DFT results

When COOH* → CO2* + H* on Rh(100) is calculated with rev-vdW-DF2, the breaking O-H bond distance at the TS is 1.43 angstrom, the magnitude of the TS imaginary frequency with the slab atoms held fixed is 1341 cm-1, the Q_ads^TS (Bader, net) is -0.34 e and the zero-point energy contribution to the forward activation barrier is -0.20 eV. We ran rev-vdW-DF2 on hydrogen loss from adsorbed CHOH (CHOH* → HCO* + H*) on the Mo/Si-terminated (110) slab of tetragonal MoSi2 and found that its breaking O-H bond distance at the TS is 1.34 angstrom, its magnitude of the TS imaginary frequency with the slab atoms held fixed is 1228 cm-1, its Q_ads^TS (Bader, net) is -1.27 e and its zero-point energy contribution to the forward activation barrier is -0.17 eV. We ran rev-vdW-DF2 on HCOOH* decomposition to HCOO* and H* on the (110) face of molybdenum carrying 2.3 acetylacetonate groups per square nanometer (1.75 nm² cell, acac: acetylacetonate) (remark: the layer has a lower arrangement that the search missed) and found that its breaking O-H bond distance at the TS is 1.25 angstrom, its magnitude of the TS imaginary frequency with the slab atoms held fixed is 1272 cm-1, its Q_ads^TS (Bader, net) is -1.20 e and its zero-point energy contribution to the forward activation barrier is -0.18 eV.